DFT results

Task: estimate the HSE06 hybrid DFT result for a gold substitutional on zinc in ZnSe (lowest-energy structure taken separately for each charge) (remark: a charge isn't stable at this strain; not checked against measurements).
Answer: (+1/0) transition level above the valence band maximum under +2% biaxial (001) in-plane strain, for the lowest-energy orientation -0.011 eV